formula, case, functional, remark, result
non-crystalline InGaZnO4 formed by cooling at 270 kelvin per picosecond, "In atom (bonded to 6 O; 3.35 Å from the defect) at interstitial H (charge -1; as a hydroxyl; nearest metals Ga at 2.3 Å, Ga at 2.8 Å, In at 3.3 Å, In at 3.3 Å and In at 3.6 Å)", HSE06 on r²SCAN geometries, "such values missed their lab check, which had only other elements; a learned potential made the glass; metals trap two of the electrons, and in HSE06 such forms are almost never as stable as charge +1", quadrupole coupling C_Q of ¹¹⁵In -193 MHz
amorphous indium gallium zinc oxide with an atomic ratio of In:Ga:Zn = 10:1:1, "In atom (bonded to 6 O at 2.09 to 2.31 Å), sample 4, generated by quenching, no defect introduced", LAK on r²SCAN geometries, "such values missed their lab check, which had only other elements; a learned potential made the glass", quadrupole coupling C_Q of ¹¹⁵In -219 MHz
a-In-Ga-O (cation ratio In:Ga = 3:1), "In atom (bonded to 6 O; 2.96 Å from the defect) at interstitial H (charge -1; as H on metal; nearest metals In at 1.7 Å, Ga at 2.3 Å, In at 3.0 Å, Ga at 3.2 Å and Ga at 3.2 Å)", r2SCAN, "such values missed their lab check, which had only other elements; a learned potential made the glass; the structure isn't a minimum in HSE06; usually not the lowest form at this charge; includes a lasting rearrangement of the glass", quadrupole coupling C_Q of ¹¹⁵In 338 MHz; field-gradient asymmetry η 0.84
amorphous indium gallium zinc oxide with an atomic ratio of In:Ga:Zn = 4:2:3, "In atom (bonded to 5 O; 3.98 Å from the defect) at interstitial H (charge +1; as a hydroxyl; nearest metals Ga at 2.3 Å, Zn at 2.4 Å, Ga at 2.8 Å, In at 3.1 Å and Zn at 3.2 Å)", LAK on r²SCAN geometries, "such values missed their lab check, which had only other elements; a learned potential made the glass", quadrupole coupling C_Q of ¹¹⁵In 158 MHz
amorphous indium gallium zinc oxide with an atomic ratio of In:Ga:Zn = 3:1:2, "In atom (bonded to 5 O; 3.79 Å from the defect) at an O vacancy (charge +2; the missing O was bonded to 3 In and 1 Zn; nearest metals Zn at 1.9 Å, In at 1.9 Å, In at 2.6 Å, In at 2.9 Å and In at 3.0 Å)", LAK on r²SCAN geometries, "such values missed their lab check, which had only other elements; a learned potential made the glass", quadrupole coupling C_Q of ¹¹⁵In -311 MHz
amorphous In-Ga-Zn oxide (In:Ga:Zn = 2:1:1), "In atom (bonded to 6 O; 2.77 Å from the defect) at an O vacancy holding two H (charge +2; as one H on metal and a hydroxyl; the missing O was bonded to 1 In, 1 Ga and 1 Zn; nearest metals Ga at 1.8 Å, Zn at 2.1 Å, In at 2.1 Å, Ga at 3.0 Å and Zn at 3.6 Å)", LAK on r²SCAN geometries, "such values missed their lab check, which had only other elements; a learned potential made the glass; includes a lasting rearrangement of the glass; the sign means little, as η is near 1", quadrupole coupling C_Q of ¹¹⁵In -146 MHz